Within DFT (r2SCAN), NbPd2Au2 (C2/m, monoclinic) is found to have a states at Fermi level with spin-orbit coupling of 0.36 per eV per atom.
Within r2SCAN+U+rVV10, FeOF3 (P-1, triclinic) is found to have a bulk modulus of 29 GPa.